Q: What does r2SCAN+rVV10 give for Al1 F1 O1 (space group Pmmn, #59)?
A: The theoretical E_g (direct) is 6.60 eV.

Task: estimate the HSE06 result for Cs3 F6 V1 (space group R-3m, #166).
Answer: theoretical E_g (direct) 3.74 eV

Task: estimate the HSE06 result for Ga1 Se2 (space group P-1, #2).
Answer: theoretical E_g (direct) 1.49 eV and theoretical band gap with SOC 1.43 eV

Task: estimate the HSE06 result for Br1 Cs1 I2 (space group Pnma, #62).
Answer: theoretical E_g (direct) 2.87 eV, theoretical band gap with SOC 2.62 eV and theoretical lowest direct bandgap including spin-orbit interaction 2.62 eV

Task: estimate the HSE06 result for NiCoSnF6 (space group P312).
Answer: theoretical E_g (direct) 4.57 eV and theoretical band gap with SOC 4.56 eV

Q: What does HSE06 give for Br5 Cl1 Cs2 Pa1 (space group I4mm, #107)?
A: The theoretical E_g (direct) is 3.31 eV.

Q: What does HSE06 give for Mg3 P2 (space group P-3m1, #164)?
A: The theoretical E_g (direct) is 2.61 eV and the theoretical band gap with SOC is 1.86 eV.
As measured, Mg3 P2 (Ia-3) has a band gap of 1.6 eV (approximate value).

Task: estimate the HSE06 result for Al1 H6 Na2 Rb1 (space group R3, #146).
Answer: theoretical E_g (direct) 4.18 eV and theoretical band gap with SOC 3.67 eV

Task: estimate the HSE06 result for Fe2 O9 Sr3 Te1 (space group P-3m1, #164).
Answer: theoretical E_g (direct) 4.11 eV and theoretical band gap with SOC 4.03 eV

Q: What does HSE06 give for Ir1 Na1 O6 Pb2 (space group R3, #146)?
A: The theoretical E_g (direct) is 0.46 eV.

Q: What does HSE06 give for CoFeO(BO3) warwickite (space group Pnma, #62)?
A: The theoretical E_g (direct) is 2.34 eV.

Task: estimate the HSE06 result for Ba2 Cr1 S3 (space group Pnma, #62).
Answer: theoretical E_g (direct) 1.66 eV

Q: What does HSE06 give for cubic CsClO4?
A: The theoretical E_g (direct) is 7.39 eV and the theoretical band gap with SOC is 7.39 eV.

Task: estimate the HSE06 result for ErScO2Se (space group P21/m) (remark: 4f levels left out).
Answer: theoretical E_g (direct) 3.78 eV

Q: What does HSE06 give for Cr2 S4 Ti1 (space group Cm, #8)?
A: The theoretical E_g (direct) is 0.65 eV.

Task: estimate the HSE06 result for Na1 P1 Pd1 S4 (space group I4/mcm, #140).
Answer: theoretical E_g (direct) 2.56 eV and theoretical band gap with SOC 2.25 eV

Task: estimate the HSE06 result for Na3Bi2NpS6 (space group C2/m).
Answer: theoretical E_g (direct) 2.21 eV

Task: estimate the HSE06 result for In1 Na2 Np1 S4 (space group P2/m, #10).
Answer: theoretical E_g (direct) 0.95 eV

Q: What does HSE06 give for Mo1 Na3 O8 Sc3 (space group C2/m, #12)?
A: The theoretical E_g (direct) is 1.77 eV.

Q: What does HSE06 give for K2DySbTe4 (space group P2/m) (remark: 4f levels left out)?
A: The theoretical E_g (direct) is 1.81 eV, the theoretical band gap with SOC is 1.61 eV and the theoretical lowest direct bandgap including spin-orbit interaction is 1.63 eV.

Q: What does r2SCAN+rVV10 give for O8 Pd1 Re2 (space group P-3, #147)?
A: The theoretical E_g (direct) is 2.20 eV and the theoretical band gap with SOC is 1.43 eV.

Q: What does HSE06 give for Be2 F8 Pb1 Tl2 (space group R-3m, #166)?
A: The theoretical E_g (direct) is 5.90 eV, the theoretical band gap with SOC is 5.35 eV and the theoretical lowest direct bandgap including spin-orbit interaction is 5.56 eV.

Task: estimate the r2SCAN+rVV10 result for Ba2 I8 Th1 (space group C2/m, #12).
Answer: theoretical E_g (direct) 3.10 eV and theoretical band gap with SOC 2.79 eV

Q: What does HSE06 give for C3 Y4 (space group I-43d, #220)?
A: The theoretical E_g (direct) is 1.14 eV and the theoretical band gap with SOC is 1.13 eV.

Task: estimate the HSE06 result for Ac2PtO4 (space group Cmce).
Answer: theoretical E_g (direct) 1.63 eV, theoretical band gap with SOC 1.48 eV and theoretical lowest direct bandgap including spin-orbit interaction 1.48 eV

Task: estimate the HSE06 result for Ca1 O7 Si2 V1 (space group C2, #5).
Answer: theoretical E_g (direct) 3.30 eV

Q: What does HSE06 give for Cu3 Hf4 O12 Sr1 (space group Im-3, #204)?
A: The theoretical E_g (direct) is 3.90 eV and the theoretical band gap with SOC is 3.78 eV.

Task: estimate the r²SCAN result for Ce1 Na2 Np1 S4 (space group P2/m, #10).
Answer: theoretical E_g (direct) 0.83 eV and theoretical band gap with SOC 0.76 eV

Task: estimate the HSE06 result for C28H34CuN4O6 (space group P-1, #2).
Answer: theoretical E_g (direct) 3.92 eV

Q: What does HSE06 give for O4 Ti1 V1 (space group Cm, #8)?
A: The theoretical E_g (direct) is 2.81 eV.

Task: estimate the HSE06 result for K4BrCl3 (space group Cmmm).
Answer: theoretical E_g (direct) 6.09 eV and theoretical band gap with SOC 5.99 eV

Q: What does HSE06 give for Cl1 Cs1 Pa1 Te2 (space group P21/m, #11)?
A: The theoretical E_g (direct) is 2.33 eV.